With r2SCAN ΔSCF on r2SCAN+rVV10 geometries, we obtain for a surface Al atom (bonded to 3 O, and to F of the adsorbate; 0.2 Å above the adsorbate-free surface's top heavy atom) beside intact adsorbed CH2F2 on bare α-Al2O3(0001) (coverage 0.73 per nm²) (remark: its lab check passed, but had no case like this; its calibration, in a metal, may not carry over) an Al 2p3/2 binding energy (referenced to the vacuum level of the adsorbate-free surface, calibrated to one measured line) of 78.96 eV. With r2SCAN+rVV10, we obtain for the ligand transfer F* + TiBr4 → Br* + TiFBr3, which hands Br to a top Zn atom (originally bonded to 4 F and 1 O) on fluorinated wurtzite ZnO(10-10), with 11.9 F per nm² (1.34 nm² cell) (remark: the surface is metastable, as it has a lower form) a d_Br-Zn (new bond, product) of 2.42 Å. With r2SCAN ΔSCF on HSE06 geometries, we obtain for a Ga atom (bonded to 1 N at 1.91 Å and 4 O at 1.93 to 2.11 Å; bonded to the added N; 0.9 Å into the amorphous In3GaZn2O8 from the interface) at an O vacancy with added N (charge -1; 0.1 Å into the amorphous In3GaZn2O8 from the interface) in a stack of non-crystalline Al<sub>2</sub>O<sub>3</sub> layer over a non-crystalline In<sub>3</sub>GaZn<sub>2</sub>O<sub>8</sub> underlayer (remark: atoms' shifts narrowly missed their lab check; one small model of the interface) a ΔBE (Ga 2p, same atom, with defect minus without) of -0.55 eV. Calculations on the band of the bend of OH bonded to Si (mixed with the Si-O stretch of OH bonded to Si; motion of the slab's own bonds; 4 modes per cell) at the reacting site after the step O-H* + SiMe3Cl → O-SiMe2Cl* + CH4 on alpha-cristobalite SiO<sub>2</sub> (101) surface carrying 4.9 × 10¹⁴ single silanols/cm² (1.6 nm² supercell) with rev-vdW-DF2 (remark: not checked against measurements; the product may have lower forms) yield an absolute IR intensity A per cell (E-field perpendicular to the surface) of 300 km/mol. With DFT (PBEsol), we obtain for the Au atom at the Σ3 twist boundary on the (110) plane of bcc Mo (solute concentration at the boundary of 1 atom/0.84 nm²) (remark: only its sign in r2SCAN was checked against measurements) a Rice-Wang change in work of separation per solute atom, solute at its most stable site on either fracture surface (negative if embrittling) of -1.09 eV. Calculations on [Au(C<sub>3</sub>H<sub>4</sub>N<sub>2</sub>)<sub>2</sub>(H<sub>2</sub>O)<sub>2</sub>]3+ in water (square planar, singlet, ligand bound by 2 ring N, protonated at ring N ×2; ligand, in any protonation state: imidazole) with ωB97M-V/SMD//B3LYP-D4 with no outer waters yield a Wiberg bond order of the Au–N(ring) bond of 0.53 and an Au–OH2 Wiberg bond index of 0.30. Calculations on a C atom (in CH3; bonded to 3 H, and to Pt of the surface) of the adsorbed product of the step OMe* → O* + CH3* (earlier: OMe is adsorbed alone) on bare Pt(111) slab (areal coverage of 0.94 per square nanometer) with r2SCAN+rVV10 (remark: the program warned about the relaxation's electronic state; the product may have lower forms) yield a C–H bond length of 1.09 Å, an adsorbate–surface C–Pt bond length of 2.06 Å and a Δz above the uppermost heavy atom of the adsorbate-free surface of 2.4 Å. Calculations on the removal of one surface atom as TiBr4(g) on (001) surface of anatase TiO<sub>2</sub>, initially clean, following adsorption of 10.9 HBr nm⁻² (surface unit cell of 1.28 nm²) with HSE06//r2SCAN+rVV10 (remark: not checked against measurements; a lower structure may exist; a rebuilt layer, which a real surface needn't reach; an upper bound; the starting surface has a lower form) yield an energy required for removal at the least strongly held site found, any ligands being taken from the surface of -0.18 eV. Calculations on an MFM capacitor at V = 0 (film: Pca21 HfO<sub>2</sub> (001), both electrodes: W (110)) (8 cation planes thick, bcc W strained to fit the film, abrupt single-domain model, polarization counted from cubic fluorite, with 1/2 O added for each outermost cation at its top interface, polarized away from the top interface) with LDA on r2SCAN+rVV10 geometries (remark: the same calculation in HSE06 missed its lab check) yield an n-type SBH (polarization away from the interface) of 1.64 eV, a φ<sub>Bn</sub> at the interface where P points from the film into the electrode of 1.94 eV, an E<sub>F</sub> − E<sub>V</sub> at the interface that the polarisation points away from of 2.67 eV and a hole barrier height for polarization directed toward the interface of 2.37 eV. Calculations on a surface As atom (bonded to 3 Ga, and to Mg of the adsorbate; 0.2 Å below the adsorbate-free surface's top heavy atom) beside intact adsorbed MgCp2 on bare GaAs(110) (coverage 0.74 per nm²) with PBEsol ΔSCF on r2SCAN+rVV10 geometries (remark: its lab check passed, but had no case like this; partly dissociated, with a bond stretched by over 18%; its calibration, in a metal, may not carry over) yield an As 3d5/2 binding energy (referenced to the vacuum level of the adsorbate-free surface, calibrated to one measured line) of 45.60 eV. With DFT (PBEsol), we obtain for the band of the symmetric Ta-Cl stretch of Cl bonded to Ru and Ta (mixed with the Ru-Cl stretch of Cl bonded to Ru and Ta; one mode per cell) at the reacting site after the step TaCl5 → TaCl4* + Cl* on bare ruthenium (0001) substrate (1.0 nm² supercell) (remark: not checked against measurements; the product may have lower forms) an absolute IR intensity A per cell (E-field perpendicular to the surface) of 0.3 km/mol. Calculations on the neutral V<sub>Ru</sub> defect in Ru<sub>2</sub>Al<sub>3</sub> in I4/mmm with DFT (r2SCAN) (remark: not checked against measurements) yield a formation energy relative to bulk Ru of 2.63 eV.